When the reaction TaF5(g) + 5 Al(CH3)3(g) → Ta(s) + 5 Al(CH3)2F(g) + 5 CH3(g) is calculated with r²SCAN+rVV10//rev-vdW-DF2 (remark: this method missed its lab check, putting depositions too far uphill), the ΔE_elec of reaction is 6.49 eV, the Gibbs free energy change at 200 °C for gaseous reactants and products each at 1 bar is 3.31 eV, the Gibbs free energy change at 300 °C for gaseous reactants and products each at 1 bar is 2.73 eV and the Gibbs free energy change at 400 °C for gaseous reactants and products each at 1 bar is 2.15 eV.

When a B atom (bonded to 3 Cl, and to O of the surface) of intact adsorbed BCl3 on Ir(111) with a quarter monolayer of O adsorbed at fcc hollows in a (2×2) pattern (areal coverage of 0.98 per square nanometer) is calculated with r²SCAN ΔSCF on r²SCAN+rVV10 geometries (remark: not checked against measurements; partly dissociated, with a bond stretched by over 18%; a bond of the surface opens), the work-function-corrected B 1s binding energy shift vs. B with 3 bonded Cl neighbours in BCl₃ vapour (Φ of the adsorbate-free surface added) is -3.15 eV, the B 1s BE shift due to initial-state effects, relative to B with bonds to 3 Cl in BCl₃ vapor, with the adsorbate-free surface's WF added is -0.71 eV and the relaxation contribution to the B 1s chemical shift relative to B bonded to 3 Cl in the free BCl₃ molecule, after addition of the adsorbate-free substrate's work function is -2.44 eV.